First-principles data

Compound & Space group & Case & Functional & Remark & Result \\
\hline
Hf$_2$CuGe & - & slab cut parallel to the (010) plane, about 8 Å thick (on the ordered crystal's own axes) & WC & - & density of electronic states g(E) within roughly 0.2 eV on either side of the Fermi level 0.749 states/eV per atom \\
Sc$_2$Zn(100) slab & I4/mmm, no. 139 & 4.9 Å film & hybrid DFT (HSE06) & - & density of electronic states g(E) within roughly 0.2 eV on either side of the Fermi level 0.738 states/eV per atom \\
MgSc$_5$Ni$_4$(101) slab & P4/mmm, no. 123 & 12.4 Å film & DFT-PBEsol & - & density of electronic states g(E) within roughly 0.2 eV on either side of the Fermi level 0.830 states/eV per atom \\
Rb$_2$AcOsO$_6$ & Fm-3m, no. 225 & - & DFT-PBEsol & - & density of electronic states g(E) within roughly 0.2 eV on either side of the Fermi level 0.465 states/eV per atom; G$_{Hill}$ 47.75 GPa; polycrystalline Young's modulus (Hill) 125.1 GPa; second-order elastic constant C$_{11}$ 233.4 GPa; second-order elastic constant C$_{12}$ 48.25 GPa; second-order elastic constant C$_{44}$ 29.63 GPa \\
LaCuCoP$_2$(100) slab & I-4m2, no. 119 & 7.9 Å film & BLYP & - & density of electronic states g(E) within roughly 0.2 eV on either side of the Fermi level 0.691 states/eV per atom \\
Nb2Ru & I4/mmm & (001) surface, 14.4 Å film & hybrid DFT (HSE06) & - & density of electronic states g(E) within roughly 0.2 eV on either side of the Fermi level 1.075 states/eV per atom \\
SrCa$_2$Au(110) slab & P4mm, no. 99 & 10.6 Å film & HSE12s+SOC & - & density of electronic states g(E) within roughly 0.2 eV on either side of the Fermi level 0.759 states/eV per atom \\
Mn$_3$Co$_3$Si$_2$ & R3m, no. 160 & - & DFT (r2SCAN) & - & density of electronic states g(E) within roughly 0.2 eV on either side of the Fermi level 0.252 states/eV per atom; spin polarisation of the electronic states near the Fermi level 48.62 %; maximum site-projected spin moment 3.573 Bohr magnetons \\
Ti$_3$AuAl$_2$ & Cmmm, no. 65 & - & MS-PBEl & - & density of electronic states g(E) within roughly 0.2 eV on either side of the Fermi level 0.923 states/eV per atom \\
ordered Hf$_{0.5}$Ti$_{1.5}$Pd & P4mm, no. 99 & - & DFT (r2SCAN) & - & density of electronic states g(E) within roughly 0.2 eV on either side of the Fermi level 0.640 states/eV per atom \\
tungsten diarsenide (WAs$_2$) & C2/m, no. 12 & (010) slab, 4.9 Å film & DFT-PBEsol & - & density of electronic states g(E) within roughly 0.2 eV on either side of the Fermi level 0.584 states/eV per atom \\
TaNbC(11-20) slab & P3m1, no. 156 & 6.2 Å film & DFT-PBEsol & - & density of electronic states g(E) within roughly 0.2 eV on either side of the Fermi level 0.937 states/eV per atom \\
Ir$_2$PdSn$_4$(10-11) slab & R-3m, no. 166 & 10.8 Å film & r2SCAN+D3(BJ)-ATM & - & density of electronic states g(E) within roughly 0.2 eV on either side of the Fermi level 0.537 states/eV per atom \\
CoCrP$_2$(001) slab & P2$_1$/m, no. 11 & 11.6 Å film & DFT (r2SCAN) & - & density of electronic states g(E) within roughly 0.2 eV on either side of the Fermi level 0.779 states/eV per atom \\
MgY$_2$Sc(110) slab & P4/mmm, no. 123 & 9.9 Å film & DFT (r2SCAN) & - & density of electronic states g(E) within roughly 0.2 eV on either side of the Fermi level 1.554 states/eV per atom \\
Hf$_6$Al$_2$N(111) slab & Fm-3m, no. 225 & 5.0 Å film & r2SCAN+SOC & - & density of electronic states g(E) within roughly 0.2 eV on either side of the Fermi level 1.065 states/eV per atom \\
NbPt2 & I4/mmm & - & vdW-DF-cx & - & density of electronic states g(E) within roughly 0.2 eV on either side of the Fermi level 0.486 states/eV per atom; avg. Fermi velocity v$_F$ 4.641 10⁵ m/s \\
Sr2ZnAl3 & Cm & (010) surface, 11.7 Å film & vdW-DF-cx & - & density of electronic states g(E) within roughly 0.2 eV on either side of the Fermi level 0.612 states/eV per atom \\
Ti$_5$Ru$_3$(110) slab & P4/mmm, no. 123 & 8.6 Å film & HISS & - & density of electronic states g(E) within roughly 0.2 eV on either side of the Fermi level 0.427 states/eV per atom \\
L21 MgNi$_2$Sb(110) slab & - & 10.8 Å film & DFT (r2SCAN) & - & density of electronic states g(E) within roughly 0.2 eV on either side of the Fermi level 0.522 states/eV per atom \\
Au$_2$AgZn(10-10) slab & R-3m, no. 166 & 8.4 Å film & hybrid DFT (HSE06) & doubtful: the cells may differ in a second way, such as a distortion that only some of them made, so their differences needn't come from the stated change & density of electronic states g(E) within roughly 0.2 eV on either side of the Fermi level 0.265 states/eV per atom \\
FeCoNi4 & Pmm2 & (110) surface, 6.0 Å film & hybrid DFT (HSE06) & - & density of electronic states g(E) within roughly 0.2 eV on either side of the Fermi level 0.302 states/eV per atom; maximum site-projected spin moment 3.330 Bohr magnetons \\
Sc$_2$InS & - & slab cut parallel to the (11-20) plane, about 9 Å thick (on the ordered crystal's own axes) & hybrid DFT (HSE06) & - & density of electronic states g(E) within roughly 0.2 eV on either side of the Fermi level 0.503 states/eV per atom \\
Sc2FeC2 & C2/m & (001) surface, 10.8 Å film & DFT (r2SCAN) & - & density of electronic states g(E) within roughly 0.2 eV on either side of the Fermi level 0.475 states/eV per atom; spin polarisation of the electronic states near the Fermi level 1.72 %; maximum site-projected spin moment 1.699 Bohr magnetons \\
Pt5Cu & C2/m & (100) surface, 11.6 Å film & optB88-vdW & - & density of electronic states g(E) within roughly 0.2 eV on either side of the Fermi level 1.305 states/eV per atom \\
IrCu & - & slab cut parallel to the (100) plane, about 11 Å thick ({111} on the underlying cubic axes), with Ag for the outermost Cu & HISS & - & density of electronic states g(E) within roughly 0.2 eV on either side of the Fermi level 0.743 states/eV per atom \\
CuAs$_2$Se & P3m1, no. 156 & freestanding sheet, 1 layer & HSE06+D3(BJ) & - & density of electronic states g(E) within roughly 0.2 eV on either side of the Fermi level 0.370 states/eV per atom \\
LaAuGaAl$_2$(100) slab & Imm2, no. 44 & 4.3 Å film & DFT-PBEsol & doubtful & density of electronic states g(E) within roughly 0.2 eV on either side of the Fermi level 0.589 states/eV per atom \\
Pd$_8$Te & - & slab cut parallel to the (110) plane, about 12 Å thick & DFT-PBEsol & - & density of electronic states g(E) within roughly 0.2 eV on either side of the Fermi level 1.095 states/eV per atom \\
Mg3Sc4Hf & P4/mmm & (110) surface, 4.5 Å film & optB88-vdW & - & density of electronic states g(E) within roughly 0.2 eV on either side of the Fermi level 1.253 states/eV per atom \\
V$_4$Pd(100) slab & Fmmm, no. 69 & 7.7 Å film & DFT (r2SCAN) & - & density of electronic states g(E) within roughly 0.2 eV on either side of the Fermi level 1.243 states/eV per atom \\
TiMn$_2$Sb(110) slab & Fm-3m, no. 225 & 4.2 Å film & DFT-PBEsol & doubtful & density of electronic states g(E) within roughly 0.2 eV on either side of the Fermi level 0.798 states/eV per atom; spin polarisation of the electronic states near the Fermi level -1.22 %; maximum site-projected spin moment 2.010 Bohr magnetons \\